hybrid DFT (HSE06) gives orthorhombic Sr-Ca-Sn compound SrCaSn (Pnma) a calculated band gap of 0.67 eV.
r2SCAN+rVV10 predicts that monoclinic Ba-Au-Bi compound Ba2Au2Bi3 (C2/m) has a calculated band gap of 0.00 eV.
hybrid DFT (HSE06) predicts that orthorhombic CaAg2GeSe4 (Pmn2_1) has a calculated band gap of 1.89 eV.
hybrid DFT (HSE06) gives monoclinic Ba2SnIr3O12 (barium tin iridium oxide) (C2) a calculated band gap of 1.11 eV.
hybrid DFT (HSE06) gives orthorhombic CaMnSiO4 (Cmcm) a calculated band gap of 4.41 eV.
hybrid DFT (HSE06) gives triclinic C21H44LiN3Si2 (P1) a calculated band gap of 4.76 eV.
hybrid DFT (HSE06) gives tetragonal Co-Pd-Pt-Au compound CoPdPtAu (P4mm) a calculated band gap of 0.00 eV.
GW (G0W0 from r2SCAN) predicts that triclinic La2W2O9 has a calculated band gap of 4.93 eV.